Computed values

derived from our DFT code (r²SCAN) and from the RPA on formation and cohesion (on r²SCAN's orbitals) run on Pd3S8 (#2) finished: RPA correction to the DFT formation energy = 0.064 eV atom⁻¹
derived from our DFT code (r²SCAN) and from the RPA on formation and cohesion (on r²SCAN's orbitals) run on delafossite GaCuO2 (#166) finished: RPA correction to the DFT formation energy = -0.061 eV atom⁻¹
derived from our DFT code (r²SCAN) and from the RPA on formation and cohesion (on r²SCAN's orbitals) run on γ-TeO2 finished: RPA correction to the DFT formation energy = -0.032 eV atom⁻¹
derived from our DFT code (r²SCAN) and from the RPA on formation and cohesion (on r²SCAN's orbitals) run on TiVN (P4/nmm) finished: RPA correction to the DFT formation energy = 0.139 eV atom⁻¹
derived from ABINIT (r²SCAN) and from the RPA on formation and cohesion (on r²SCAN's orbitals) run on Al3Ag2Ba (#191) finished: RPA correction to the DFT formation energy = -0.008 eV atom⁻¹
derived from our DFT code (r²SCAN) and from the RPA on formation and cohesion (on r²SCAN's orbitals) run on YTaGe (P4/nmm) finished: RPA correction to the DFT formation energy = 0.017 eV atom⁻¹
derived from VASP (r²SCAN) and from the RPA on formation and cohesion (on r²SCAN's orbitals) run on PbRu4Sc5 (#123) finished: RPA correction to the DFT formation energy = 0.07 eV atom⁻¹
derived from VASP (r²SCAN) and from the RPA on formation and cohesion (on r²SCAN's orbitals) run on orthorhombic SnPd finished: RPA correction to the DFT formation energy = -0.107 eV atom⁻¹